| Formula | Space group | Functional | Remark | Result |
|---|---|---|---|---|
| NdFe6Ga6 | Immm | PBEsol+DMFT at 600 K with a fixed double counting, paramagnetic | 4f levels left out; 4f moments left out | charge gap of the paramagnetic DMFT solution 0.0 eV; maximum DMFT instantaneous local moment √⟨m_z²⟩ 2.31 μB; maximum single-axis long-lived local moment of the paramagnetic phase from DMFT 1.74 μB |
| Cu3K3P2 | R-3m | HSE | - | calculated band gap 2.09 eV |